4H-SiC in P63mc, Ca on C's site, on the 2b site with 4 Si neighbours at a mean 1.88 Å | HSE06 | closest calcium–silicon distance, charge state +4 2.41 Å | displacement of Ca from the lattice site in charge state +4 1.09 Å | closest calcium–silicon distance, charge state +3 2.41 Å | displacement of Ca from the lattice site in charge state +3 0.99 Å | closest calcium–silicon distance, charge state +2 2.39 Å | displacement of Ca from the lattice site in charge state +2 1.00 Å